Calculated properties

Formula	Symmetry	Functional	Remark	κ_lat anisotropy (most conductive over least conductive direction) at room temperature in r2SCAN with a dispersion correction	vdW-corrected r2SCAN phonon thermal conductivity κ_ph in the direction of poorest heat conduction at room temperature [W m-1 K-1]	κ_l,avg (300 K, phonon BTE, r2SCAN) [W m-1 K-1]
monoclinic In6Se7	#11	Boltzmann equation in r2SCAN+rVV10	without scattering by electrons	2.16	0.39	0.57